First-principles data

[WC] KBiO₂ (R3̄m): formation energy = -1.42 eV per atom
[PET-MAD-S 1.6 (machine-learned potential)] ScSb2S4I (P4/mmm): formation energy = -0.72 eV per atom